DFT results

According to DFT (PBEsol), NaAgCl2 (P-3m1) has a CBM effective mass of 0.39 m₀.
At the DFT (PBE) level, a 2D slab of MoS2 shows a mean 2D Young's modulus of 124.0 N/m.
According to DFT (PBE), beta-Si3N4 (+2.4% uniaxial strain along [1-100]) has a calculated energy gap of 4.35 eV. Experimentally, unstrained Si3N4 (amorphous) has a band gap of 5.0 eV (298 K).
According to DFT (PBEsol), CuZnAlSb2 (Pmmm) (remark: doubtful: it includes the strain energy of another functional's geometry) has an E_f of 0.23 eV atom⁻¹.
According to DFT (PBEsol), In4PAs2Sb (Cm) has an a-axis length of 14.41 Å, a b-axis length of 4.341 Å, a length of lattice vector c of 7.528 Å, a density of 5.457 g/cm3, an average nearest-neighbor distance of 2.612 Å and a β angle of the conventional unit cell of 100.0 deg.
At the DFT-LDA level, ZrOS (P3m1) shows a harmonic mean of the directional hole effective masses of 0.460 m₀.
At the DFT (PBEsol) level, TiSiO4 (Cmmm) shows an atomic volume of 9.1 Å³/atom.
According to revPBE, VAl3N (Pm-3m) has a magnetic moment of 0.20 Bohr magnetons per atom.